| formula | symmetry | method | remark | energy of mixing from Nb2V3Al and Nb2Ta3Al in the R-3m structure [meV/atom] |
|---|---|---|---|---|
| Nb2TaV2Al intermetallic | No. 12 | DFT-HSE06 | doubtful: it includes the strain energy of another functional's geometry | -2.034 |